First-principles data

HSE06 ΔSCF on r2SCAN geometries run on monoclinic hafnium dioxide, Sc_Hf-Cuᵢ, charge +2, atom: O with 1 Cu at 1.82 Å, 2 Hf at 2.16 to 2.22 Å and 1 Sc at 2.23 Å, 1.8 Å from the defect (remark: such values missed their lab check) finished: O 1s binding energy shift with respect to the corresponding site in the pristine bulk = 1.24 eV, O 1s core-level binding energy shift relative to the average over O sites in the perfect crystal = 0.98 eV
r2SCAN run on amorphous InGaZnO4, O atom (bonded to 2 In and 1 Ga; 3.43 Å from the defect) at an O vacancy with one H 4.1 Å away (charge -1; as H on metal; the missing O was bonded to 2 Ga and 1 Zn; the metals nearest to the vacant site are In at 2.0 Å, In at 2.1 Å, In at 2.4 Å, Ga at 2.8 Å and Ga at 3.5 Å) (remark: such values missed their lab check; a learned potential made the glass; it may ionize in a larger cell; metals trap two of the electrons, and in HSE06 such forms are almost never as stable as charge +1) finished: nuclear quadrupole coupling constant C_Q of ¹⁷O = 5.44 MHz, asymmetry parameter η of the electric field gradient tensor = 0.43
r2SCAN run on Cu (Fm-3m), Os migration by the vacancy mechanism, on Cu's site, paired with a vacancy of Cu (remark: not checked against measurements) finished: activation energy for migration in three dimensions = 1.57 eV, highest saddle-point energy for solute jumps, relative to the most stable solute–vacancy pair = 1.57 eV, solute–vacancy binding energy (positive = attractive) = 0.04 eV
r2SCAN+rVV10 run on aluminum (100) surface, bare before adsorption, with 0.8 × 10¹⁴ S atoms/cm² adsorbed, surface area of 1.27 nm² per cell finished: number of broken back bonds per cell = 0
HSE06 on r2SCAN geometries run on a-InGaZnO (In:Ga:Zn = 2:1:3), O atom (bonded to 2 In and 1 Zn; 3.53 Å from the defect) at an O vacancy holding two H (charge 0; as two H on metals; the missing O was bonded to 4 In; nearest metals In at 2.2 Å, In at 2.3 Å, In at 2.4 Å, In at 2.8 Å and Zn at 3.0 Å) (remark: such values missed their lab check; a learned potential made the glass) finished: nuclear quadrupole coupling constant C_Q of ¹⁷O = 4.12 MHz
harmonic transition-state theory on optB88-vdW//rev-vdW-DF2 run on loss of one O atom from adsorbed OC(O)CFO to the Ir(100) surface, leaving CFC(O)O* and O* (remark: the same calculation in rev-vdW-DF2 missed its lab check on barriers) finished: log10 of the rate constant of the forward reaction in s⁻¹ at 200 °C = 3.7, log10 of the rate constant of the forward reaction in s⁻¹ at 300 °C = 5.1, log10 of the rate constant of the forward reaction in s⁻¹ at 400 °C = 6.1, 300 °C reverse rate constant per site at unit coverages, log10(k/s⁻¹) = 2.4
HSE06 ΔSCF run on amorphous Al₂O₃/amorphous InGa₃Zn₂O₈ heterostructure, In atom (bonded to 5 O at 2.00 to 2.23 Å; 2.8 Å from the defect's centre; 1.6 Å into the amorphous InGa3Zn2O8 from the interface) at an O vacancy with added 2 H (charge +4; 0.4 Å into the amorphous Al2O3 from the interface) in a stack (remark: atoms' shifts narrowly missed their lab check; one small model of the interface; includes a wider rearrangement of the stack; an unsure alignment; the passivant doesn't stay bonded at the defect) finished: In 3d CLS vs. the same atom with the defect absent = 1.31 eV
r2SCAN ΔSCF run on gallium zinc oxide (amorphous, 1 Ga per 5 Zn), O atom (of those within 4 Å) whose 1s level changes most at an O vacancy (charge 0) (remark: not checked against measurements; a learned potential made the glass; some sites include a lasting rearrangement of the glass) finished: site-averaged O 1s CLS in 3-fold zinc coordination (3 sites, site BE minus mean O BE in the defect-free film) = -0.63 eV, site-averaged O 1s CLS in 4-fold zinc coordination (9 sites, site BE minus mean O BE in the defect-free film) = -0.18 eV
r2SCAN run on a-InGaZnO (In:Ga:Zn = 3:2:1), 24 Ga atoms, melt-quench model no. 8, without defects (remark: not checked against measurements; a learned potential made the glass) finished: mean initial-state ΔEB(Ga 1s) for the 15 sites with Ga–O coordination number 4 (zero at the mean of all Ga sites) = -0.04 eV, mean initial-state ΔEB(Ga 1s) for the 9 sites with Ga–O coordination number 5 (zero at the mean of all Ga sites) = 0.06 eV
r2SCAN run on InAs (indium(III) arsenide) (F4̄3m), uniaxial tension along [100] superimposed on a constant hydrostatic pressure of 8 GPa, other stress components relaxed, stress and strain relative to the hydrostatic state (remark: past the first instability in r2SCAN) finished: d_min(In–As) at peak stress (neighbor pairs of the unstrained lattice) = 2.68 Å, largest separation of initially neighbouring indium and arsenic atoms at the highest stress reached = 2.68 Å
HSE06 run on 4H-SiC (P63mc), Cl on C's site next to P on C's site, 4H polytype, charge -1, spin 1/2, on the hexagonal site of C and the quasi-cubic site of C, about C1 symmetry, nucleus: C with 4 Si at 1.84 to 1.89 Å, 1.84 Å from the atom with the most spin (remark: probably depends on the cell's size) finished: ¹³C isotropic hyperfine parameter a_iso = 22.6 MHz, dipolar ¹³C hyperfine coupling constant T (A∥ = a_iso + 2T) = 1.92 MHz, spin-up minus spin-down electron count in the atom's Voronoi cell = 0.028 electrons, l = 0 projected spin population in the atom's PAW sphere = 0.003 electrons, site-projected net spin of p character (PAW sphere) = 0.005 electrons
r2SCAN on r2SCAN+rVV10 geometries run on α-cristobalite-type SiO₂(101) with a surface chlorine concentration of 4.9 × 10¹⁸ atoms m⁻², C atom (in CH3; bonded to 3 H, and to Si of the surface) of reacted AlMe2Cl (split into CH3AlCl2 (with Cl from the slab, on Cl) and CH3 (on Si)), at a coverage of 0.61/nm² (remark: other products may be lower) finished: net Bader charge of the carbon atom in the ground state = -0.79 e, Bader charge of C with the core hole (hole charge included) = -1.45 e, core-hole-induced increase in the adsorbate's Bader electron count (overestimates CT) = 0.22